When a Ga atom (bonded to 4 O at 1.81 to 1.90 Å) in amorphous GaZnO_x (Ga/Zn = 2/1) (defect-free, quenched sample 7) is calculated with HSE06 on r2SCAN geometries (remark: such values missed their lab check; a learned potential made the glass), the nuclear quadrupole coupling constant C_Q of ⁷¹Ga is 16.5 MHz.